Computed values

[rVV10] In2GaTeSe2 (space group No. 8): E_form = -0.42 eV per atom
[r2SCAN+SOC] RhCu4Zn5 (space group P4/mmm) (remark: doubtful: it includes the strain energy of another functional's geometry): E_form = -0.18 eV per atom
[PBEsol+D3(BJ)] Cs2Mg2KTlTe4 (space group No. 8) (remark: doubtful: it includes the strain energy of another functional's geometry): E_form = -0.81 eV per atom
[PBEsol] Sr3Mg2Al4 (space group No. 12): E_form = -0.13 eV per atom
[PBEsol] Ba2SrCaO4 (space group P4/mmm) (remark: doubtful: two programs disagree under PBEsol): E_form = -2.68 eV per atom
[r²SCAN] Cd2HgZn2S5 (space group No. 8): E_form = -0.74 eV per atom
[PET-OMat-S (machine-learned potential)] Ti4Tl3InSn4 (space group Cm): E_form = -0.01 eV per atom
[PBEsol] Ta3TiRu4Ni4Pt4 (space group No. 71): E_form = -0.51 eV per atom
[PBEsol] Pb4SnSe2Te3 (space group No. 107): E_form = -0.40 eV per atom
[LAK] Ba2Au3Zn4Ge (space group P-4m2) (remark: doubtful: it includes the strain energy of another functional's geometry): E_form = -0.45 eV per atom
[BEEF-vdW] Ba5Sr2 (space group No. 166) (remark: doubtful: it includes the strain energy of another functional's geometry): E_form = 0.00 eV per atom
[SevenNet-0 (machine-learned potential)] Ru5Ni3 (space group No. 187): E_form = 0.13 eV per atom
[MS-PBEl] Ag3Ga2 (space group R-3) (remark: doubtful: it includes the strain energy of another functional's geometry): E_form = 0.01 eV per atom
[PBEsol] Ca6SeS5 (space group No. 12): E_form = -2.17 eV per atom
[rev-vdW-DF2] Se2PtS6 (space group No. 12): E_form = -0.07 eV per atom
[r2SCAN+D3(BJ)-ATM] CaAg2In (space group No. 225): E_form = -0.32 eV per atom